DFT results

We ran HSE06 on NbPd2 (#69) and found that its DOS within ~0.4 eV of EF is 0.412 states/eV per atom.